DFT results

Q: What does DFT-r2SCAN give for AgMgRbTe2 (space group No. 119) (+0.5% strain applied along the [001] axis)?
A: The static εr is 10.

Q: What does DFT-PBEsol give for CdLi2O4Ti (space group No. 82)?
A: The static εr is 8.

Task: estimate the DFT-PBEsol result for BaCa8P6 (space group No. 148).
Answer: static εr 17

Q: What does DFT-PBEsol give for AsCl5Fr2 (space group No. 107) ((001) biaxial strain, ε = +1.5%)?
A: The static εr is 7.